Calculated properties

Si2CGe (P3m1), (11-20) surface, 5.2 Å film by DFT (LDA) → mean density of states in a window of roughly ±0.2 eV centred on EF 0.252 states/eV per atom
Sr2PbO4-type dicadmium stannate, neutral cadmium-on-tin antisite defect, 28-atom simulation cell by DFT (PBEsol) → total spin magnetic moment of the cell 1.999 μ_B, maximum local spin moment 0.247 μ_B
tetragonal AgO₄I (I4₁/a), (001) surface plane, 5.8 Å thin film by DFT (r2SCAN) → E_vac − E_CBM 6.30 eV
trigonal BiSbI₆ (P312) by r²SCAN+D3(BJ) → a 7.497 angstrom, c 7.027 angstrom, ρ 5.303 g/cm³, mean NN distance 3.041 angstrom, mean interlayer d-spacing 7.027 angstrom
tetragonal ordered MgSn₀.₅Si₀.₅N₂ (I-4), gallium on the magnesium site (site 1 of 2), 1 in every 8 substituted by DFT (LDA) (remark: doubtful: it includes the strain energy of another functional's geometry) → substitution energy E_sub 2.20 eV
Ti₂CSn MAX phase, antimony on the tin site, ε_biaxial = +1.6%, strain plane (0001) in the ordered-cell basis, doping level 1/8 by DFT (PBEsol) (remark: doubtful) → substitution energy E_sub 0.10 eV
monoclinic MnNiP₂S₆ (C2), neutral sulfur vacancy (site 2 of 3), 30-atom simulation cell by DFT (PBEsol) → total spin magnetic moment of the cell 9 μ_B, maximum local spin moment 3.967 μ_B
monoclinic ordered TiGe₀.₅Si₁.₅ (C2), (100) surface plane, 4.2 Å thin film by DFT (r2SCAN) → mean density of states in a window of roughly ±0.2 eV centred on EF 0.521 states/eV per atom
β-Si3N4 (P63/m), (0001) surface, 7.3 Å film by SCAN → E_vac − E_CBM 3.81 eV [experiment: Si3N4 (amorphous): electron affinity = 2.1 eV]
Zr2SO3 (Pmn21) by r²SCAN+D3(BJ)-ATM → effective mass of electrons 0.51 m_e
Pt2Mo-type VNi2 (Immm) by DFT (PBE) → mean density of states in a window of roughly ±0.2 eV centred on EF 0.850 states/eV per atom, average Fermi velocity 3.508 10⁵ m/s
ordered Si₀.₅Ge₀.₅As₀.₅P₀.₅, 2D slab by DFT (PBE) → E_vac − E_CBM 3.95 eV
titanium monosulphide, (10-10)-cut slab, with a thickness of about 8 Å by DFT (r2SCAN) → mean density of states in a window of roughly ±0.2 eV centred on EF 0.961 states/eV per atom
PtPdGeSi (Pmc21), (010) surface, 18.3 Å film by r²SCAN+SOC → theoretical band gap Eg 0.00 eV
orthorhombic Ti₂CN (Cmmm), (010) surface plane, 17.0 Å thin film by DFT (PBEsol) → work function Φ 3.58 eV
rhombohedral Sc₂SeTe₂ (R3m), 2D slab, 2L by PBE+D3(BJ) → mean NN distance 2.775 angstrom, thickness t measured between outermost atomic centres 16.44 angstrom, mean interlayer d-spacing 9.736 angstrom